Compound	Case	Method	Remark	Result
F/a-HfO2 at 6.7 F atoms nm⁻²	surface Hf atom (bonded to 5 F and O, and to O of the adsorbate; 1.8 Å below the adsorbate-free surface's top heavy atom) beside intact adsorbed H2O2, surface concentration Γ = 0.84 nm⁻²	r²SCAN+rVV10	one small patch, and a learned potential made the glass; the surface is metastable, as it has a lower form; a bond of the surface opens	minimum Hf–F bond length 1.92 angstrom; Hf-F bond length (max) 2.15 angstrom; Hf–O bond length 1.98 angstrom; Hf–O bond length to the adsorbate 2.51 angstrom
pristine Co(0001)	Hf atom (bonded to 4 F, and to 2 Co of the surface) of intact adsorbed HfF4, surface concentration Γ = 1.19 nm⁻²	r²SCAN+rVV10	-	minimum Hf–F bond length 1.88 angstrom; Hf-F bond length (max) 2.01 angstrom; shortest adsorbate–surface Hf–Co distance 2.93 angstrom; d_max(Hf–Co_surf) 2.95 angstrom; height above the topmost non-hydrogen atom of the adsorbate-free surface 2.6 angstrom